DFT (r2SCAN) gives Ta4Be2C5 in P-3m1 (wavelength: 633, thickness: 10) a CIELAB b* of 33, a CIELAB chroma of 33, a solar absorptance of a flat surface of 39 %, a visible light transmission (VLT) at 10 nm film thickness of 39 %, a width of the spectral range with hyperbolic behavior of 0.00 eV and a reflectivity difference ΔR between polarisations at λ = 633 nm of 5 points. DFT (r2SCAN) gives HfNb$_{2}$S$_{9}$ in No. 11 (wavelength: 633, thickness: 10) a CIELAB b* of 0.0, a CIELAB chroma of 2, a solar absorptance of a flat surface of 60 %, a visible light transmission (VLT) at 10 nm film thickness of 59 %, a width of the spectral range with hyperbolic behavior of 1.28 eV and a reflectivity difference ΔR between polarisations at λ = 633 nm of 13 points. DFT (r2SCAN) predicts that Ca3NdCu2Al2O10 in P21 (wavelength: 555, thickness: 200) has a CIELAB b* of 5, a CIELAB chroma of 18, a solar absorptance of a flat surface of 79 %, a visible light transmission (VLT) at 200 nm film thickness of 12 %, a width of the spectral range with hyperbolic behavior of 0.29 eV and a reflectivity difference ΔR between polarisations at λ = 555 nm of 2 points. DFT-PBEsol gives Sr$_{2}$Y$_{6}$SbSe$_{7}$ in No. 225 (wavelength: 555, thickness: 200) a CIELAB b* of -12, a CIELAB chroma of 12, a solar absorptance of a flat surface of 54 %, a visible light transmission (VLT) at 200 nm film thickness of 3 %, a width of the spectral range with hyperbolic behavior of 0.00 eV and a reflectivity difference ΔR between polarisations at λ = 555 nm of 0 points. DFT (r2SCAN) predicts that Ho$_{5}$CuBi$_{3}$ in No. 193 (wavelength: 633, thickness: 10) has a CIELAB b* of 0.0, a CIELAB chroma of 1, a solar absorptance of a flat surface of 52 %, a visible light transmission (VLT) at 10 nm film thickness of 30 %, a width of the spectral range with hyperbolic behavior of 0.00 eV and a reflectivity difference ΔR between polarisations at λ = 633 nm of 1 points. DFT-PBEsol gives Pr$_{2}$CuSn$_{4}$ in No. 62 (wavelength: 633, thickness: 10) a CIELAB b* of 2, a CIELAB chroma of 2, a solar absorptance of a flat surface of 39 %, a visible light transmission (VLT) at 10 nm film thickness of 20 %, a width of the spectral range with hyperbolic behavior of 0.00 eV and a reflectivity difference ΔR between polarisations at λ = 633 nm of 2 points. DFT-PBEsol predicts that Au$_{10}$Ga$_{2}$Al$_{33}$N$_{35}$ in No. 156 (wavelength: 555, thickness: 200) has a CIELAB b* of -3, a CIELAB chroma of 4, a solar absorptance of a flat surface of 66 %, a visible light transmission (VLT) at 200 nm film thickness of 6 %, a width of the spectral range with hyperbolic behavior of 0.44 eV and a reflectivity difference ΔR between polarisations at λ = 555 nm of 0 points. DFT-PBEsol gives Pd$_{2}$Cu$_{5}$Be$_{5}$ in No. 129 (wavelength: 532, thickness: 10) a CIELAB b* of 18, a CIELAB chroma of 18, a solar absorptance of a flat surface of 16 %, a visible light transmission (VLT) at 10 nm film thickness of 51 %, a width of the spectral range with hyperbolic behavior of 0.00 eV and a reflectivity difference ΔR between polarisations at λ = 532 nm of 0 points.